Ba₂Mn₆O₁₃ (C2/m)
functional: PBE+U
net magnetization: 0.95 μB per atom